Computed values

a free-standing (100) film of 8 cation layers cut from tetragonal (P42/nmc) ZrO2, indexed on a 3.6 × 3.6 × 5.2 Å cell, with 3 HF taken up on each face per 37 Å² cell | r²SCAN+rVV10 (remark: not checked against measurements; it may have no barrier to the lower form; sensitive to the arrangement of H; only metastable) | vertical distance from cation layer 7 to cation layer 8, counted from the face where the vacuum level is higher: 1.696 Å
free-standing (011) slab of polar orthorhombic (Pca21) HfO2 with 8 cation layers, polar axis c, at +3% biaxial strain, with 1 × (OH⁻ added on the positive face and H⁺ added on the negative face) per 39 Å² cell | r²SCAN+rVV10 (remark: not checked against measurements) | distance between cation planes 7 and 8, counting from the positively polarised side: 1.505 Å
free-standing (101) slab of polar orthorhombic (Pca21) Hf0.5Zr0.5O2 with 12 cation layers, polar axis c, Hf and Zr in alternate planes, with 1 × (F⁻ added on the positive face and O replaced by F on the negative face) per 37 Å² cell | r²SCAN+rVV10 (remark: not checked against measurements) | distance between cation planes 7 and 8, counting from the positively polarised side: 1.812 Å | distance between cation planes 8 and 9, counting from the positively polarised side: 1.829 Å | distance between cation planes 9 and 10, counting from the positively polarised side: 1.788 Å | distance between cation planes 10 and 11, counting from the positively polarised side: 1.915 Å | distance between cation planes 11 and 12, counting from the positively polarised side: 1.651 Å